Simulation summary

[r2SCAN] MoRh6Zn5 [Cmmm]: average net Bader charge per Mo atom = 1.06 e, average net Bader charge per Rh atom = -0.54 e, average net Bader charge per Zn atom = 0.44 e